[PBEsol+D3(BJ)] ZnCaK2STe2 (Cm, no. 8): volume = 30.2 Å³ per atom
[AM05] In3Au3Pd2 (P-62m, no. 189): density of states within about 0.2 eV of the Fermi level = 0.240 states/eV per atom